DFT results

hybrid DFT (HSE06) gives triclinic BiSn2AuNi3 in No. 1 a calculated band gap of 0.00 eV.
hybrid DFT (HSE06) gives In-site Pb (Pb_{In}) (site 1 of 2) in tetragonal In4Cu15 in No. 123 (25% Pb) a density of states within about 0.4 eV of the Fermi level of 0.254 states/eV per atom.
DFT (r2SCAN) gives the hexagonal Ti4C2SSe (11-20) surface in No. 187 (4.8 Å film) a surface energy of 2.14 J/m².
DFT (PBEsol) predicts that the (110) surface of half-Heusler NiMnSb in F-43m (8.2 Å film) has a net magnetic moment of 1.33 μB per atom.